Calculated properties

SrSO2 (space group Aea2) / SevenNet-0 (machine-learned potential) / Γ-point frequency of the computational cell's topmost phonon branch 704.1 cm^-1
W2TiHf2N5 (space group Imm2) / SevenNet-0 (machine-learned potential) / Γ-point frequency of the computational cell's topmost phonon branch 548.5 cm^-1
AlIn2Ga3As2Sb4 (space group C222) / SevenNet-l3i5 (machine-learned potential) / Γ-point frequency of the computational cell's topmost phonon branch 212.8 cm^-1
Pb4STe2Se (space group I4/mmm) / MACE-MPA-0 (machine-learned potential) / Γ-point frequency of the computational cell's topmost phonon branch 199.7 cm^-1
AgPd5InSb (space group I4mm) / PET-OMAD-S (machine-learned potential) / Γ-point frequency of the computational cell's topmost phonon branch 182.2 cm^-1
Nb2CoRh (space group C2/m) / SevenNet-l3i5 (machine-learned potential) / Γ-point frequency of the computational cell's topmost phonon branch 193.9 cm^-1
W2Sn2Te3S5 (space group P1) / r²SCAN+rVV10 / Γ-point frequency of the computational cell's topmost phonon branch 367.4 cm^-1 / Poisson's ratio (Voigt–Reuss–Hill average) 0.337 / polycrystalline longitudinal elastic wave velocity vl 2.643 km s⁻¹ / vt (polycrystal) 1.312 km s⁻¹ / Debye temperature derived from elastic moduli 150.8 K
Sn4Te3Se (space group Pm-3m) / DFT (r2SCAN) / Γ-point frequency of the computational cell's topmost phonon branch 78.18 cm^-1
La7YO12 (space group Pm) / MACE-MPA-0 (machine-learned potential) / Γ-point frequency of the computational cell's topmost phonon branch 530.8 cm^-1 / mixing energy relative to Y2O3 and La2O3 in the Pnma structure 19.47 meV per atom
NaLiC2N2 (space group Pmc21) / PET-OMat-S+D3(BJ) (machine-learned potential) (remark: doubtful: it relaxed to a cell whose proportions differ from the given one's by over 8%) / Γ-point frequency of the computational cell's topmost phonon branch 2147 cm^-1 / mixing energy relative to LiCN and NaCN in the Pnma structure 7.291 meV per atom
BaSrLaTaO6 (space group Cm) / DFT (PBEsol) / Γ-point frequency of the computational cell's topmost phonon branch 768.8 cm^-1
rock-salt SnSe / SevenNet-l3i5 (machine-learned potential) / Γ-point frequency of the computational cell's topmost phonon branch 71.60 cm^-1